| Formula | Symmetry | Theory | Mass density [g cm⁻³] | E_hull (compound itself excluded from the hull) [meV per atom] | E_coh [eV/atom] |
|---|---|---|---|---|---|
| dibismuth tetroxide (BiO2) | #15 | r2SCAN+rVV10 | 9.54 | -13 | 3.92 |
| AlGeO3 | P-31m | r2SCAN meta-GGA | 4.21 | 19 | 5.66 |